Calculated properties

Mg2In2Se4S (P-3m1) was studied in r²SCAN+rVV10, where its calculated direct gap E_g^dir equals 1.24 eV.

CrSn(PO4)2 (P2_1/m) was studied in hybrid DFT (HSE06), where its calculated direct gap E_g^dir equals 1.83 eV and its calculated fundamental gap including spin–orbit effects equals 1.83 eV.

Within hybrid DFT (HSE06), Bi2FeHfO6 (P2_1/c) is found to have a calculated direct gap E_g^dir of 2.95 eV and a calculated fundamental gap including spin–orbit effects of 2.31 eV.

CsB3H8 (Cmcm) was studied in hybrid DFT (HSE06), where its calculated direct gap E_g^dir equals 7.25 eV and its calculated fundamental gap including spin–orbit effects equals 7.14 eV.

Within hybrid DFT (HSE06), ordered Mg0.5Cd0.5S (Pna2_1) is found to have a calculated direct gap E_g^dir of 3.32 eV and a calculated fundamental gap including spin–orbit effects of 3.30 eV.

Within hybrid DFT (HSE06), RbKPb2Cl6 (Amm2) is found to have a calculated direct gap E_g^dir of 3.29 eV, a calculated fundamental gap including spin–orbit effects of 2.22 eV and a calculated minimum direct band gap with spin-orbit coupling of 2.24 eV.

Within r²SCAN+rVV10, C28H29ClCuN3O4 (P1) is found to have a calculated direct gap E_g^dir of 2.35 eV.

KPuP2S7 (P2_1/c) was studied in hybrid DFT (HSE06), where its calculated direct gap E_g^dir equals 3.17 eV.